With DFT (r2SCAN), we obtain for a sheet of MnSnSe4 (space group C2/m) (1 layer) a calculated band gap of 0.00 eV. With hybrid DFT (HSE06), we obtain for monoclinic Hg2S2Se3Te5Zn8 (space group C2, No. 5) (remark: doubtful: it includes the strain energy of another functional's geometry) a HgZn4SSe4–HgZn4STe4 mixing energy (I-4m2 endmembers as reference) of 12.50 meV/atom. Calculations on the (110) cubic CuFeHf2 surface (space group Fm-3m, No. 225) (6.7 Å thick film) with DFT (PBEsol) yield a vacuum work function of 4.11 eV. Calculations on an indium-on-zinc substitution (InZn) (site 6 of 7) in monoclinic MgSe2Te6Zn7 (space group Cm, No. 8) (substitution level 1/14) with hybrid DFT (HSE06) yield a substitution energy E_sub of 1.40 eV. Calculations on Sn substituting for Fe in epsilon-FeSi (space group P213) (12.5% Sn) with WC yield a calculated gap between the highest occupied and lowest unoccupied levels of 0.000 eV. With MACE-MPA-0 (machine-learned potential), we obtain for cubic Al4Co8Nb3Ti (space group Pm-3m, No. 221) an E_form of -0.46 eV per atom. Calculations on a sheet of NbPo2H (space group R3m) (1 layer) with HISS yield a calculated band gap of 1.72 eV. Calculations on zirconium on a lattice site (ZrW) in bcc tungsten (substitution level 1/32) with DFT (r2SCAN) yield a unit cell dimension a of 3.178 Å, an average distance from the dopant site to its 8 nearest neighbors of 2.795 Å and a relative variation of the volume per atom of 0.761 %. With DFT (PBEsol), we obtain for La substituting for Sr (site 2 of 2) in Sr3NbAl2O9 (space group P-3m1) (16.7% La) a mean density of states in a window of roughly ±0.4 eV centred on EF of 0.285 states/eV per atom. Calculations on the (10-10) trigonal Ag2Pd7 surface (space group P-31m, No. 162) (8.3 Å thick film) with EAM (force field) yield a surface energy σ of 1.53 J/m2. Calculations on the (010) orthorhombic AgCaSb surface (space group Pnma, No. 62) (6.8 Å thick film) with DFT (PBEsol) yield an ionization potential (IP) of 4.20 eV. Calculations on Pt substituting for Al in Heusler MnFe2Al (space group Fm-3m) (12.5% Pt) with DFT (r2SCAN) (remark: not the ground state) yield a mean density of states in a window of roughly ±0.4 eV centred on EF of 0.799 states/eV per atom, a spin polarisation of the electronic states near the Fermi level of -42.41 %, a net spin magnetization integrated over the cell of 61.18 Bohr magnetons and a largest atomic spin magnetic moment of 2.779 Bohr magnetons. Calculations on an arsenic-on-sulfur substitution (AsS) (site 4 of 4) in monoclinic Pb2S2SeSn (space group Pm, No. 6) (substitution level 1/8) with hybrid DFT (HSE06) yield a calculated gap between the highest occupied and lowest unoccupied levels of 0.000 eV. With SevenNet-0 (machine-learned potential), we obtain for orthorhombic Mo3Ta3V2 (space group Immm, No. 71) a modulus of rigidity (Hill average) of 43.05 GPa, a polycrystalline Young's modulus (Hill) of 121.0 GPa, a Poisson's ratio νH in the Hill approximation of 0.406, a vL (polycrystal) of 4.770 km/s, a transverse acoustic velocity vT in polycrystalline form of 1.900 km/s and a Debye temperature from elastic constants of 253.1 K. Calculations on neutral palladium on the gallium site (PdGa) in tetragonal GaMgPd2Sr (space group I-4m2, No. 119) (simulation box of 25 atoms) with DFT-LDA yield a mean density of states in a window of roughly ±0.4 eV centred on EF of 0.420 states/eV per atom. With rev-vdW-DF2, we obtain for the (110) cubic H6KRhSr surface (space group F-43m, No. 216) (5.4 Å thick film) a conduction band minimum below the vacuum level of 1.87 eV. With hybrid DFT (HSE06), we obtain for a cadmium-on-lithium substitution (CdLi) in cation-ordered rock-salt lithium orthoniobate (substitution level 1/12) a calculated widest gap in the density of states around EF of 3.181 eV, a calculated gap between the highest occupied and lowest unoccupied levels of 1.502 eV, a net spin magnetization integrated over the cell of 1 Bohr magnetons and a largest atomic spin magnetic moment of 0.469 Bohr magnetons. With DFT (r2SCAN), we obtain for tetragonal CaNi4Si6 (space group I-42m, No. 121) a unit cell dimension a of 6.059 Å and a lattice constant c of 8.406 Å. Calculations on the (11-20) trigonal CF2Y2 surface (space group P-3m1, No. 164) (9.1 Å thick film) with hybrid DFT (HSE06) yield a surface energy σ of 1.59 J/m2. Calculations on a platinum-on-gold substitution (PtAu) (site 1 of 3) in rhombohedral AuSbSn (space group R3, No. 146) (substitution level 1/12) with hybrid DFT (HSE06) yield a substitution energy E_sub of -1.08 eV. With DFT (PBEsol), we obtain for the (11-20) trigonal As2LaPt2Sr surface (space group P-3m1, No. 164) (8.6 Å thick film) a calculated band gap of 0.00 eV. With hybrid DFT (HSE06), we obtain for the (010) surface of In4GaTe5 (space group Immm) (6.1 Å film) a calculated band gap of 0.00 eV. With hybrid DFT (HSE06), we obtain for rhombohedral Ag3Bi2CsRb2 (space group R-3m, No. 166) an elastic tensor component C44 of 9.96 GPa, a Poisson's ratio νH in the Hill approximation of 0.282, a vL (polycrystal) of 2.125 km/s, a transverse acoustic velocity vT in polycrystalline form of 1.170 km/s and a Debye temperature from elastic constants of 116.2 K. With GFN1-xTB (tight binding), we obtain for monoclinic Al3As2InP2 (space group Cm, No. 8) a Debye temperature from elastic constants of 314.1 K.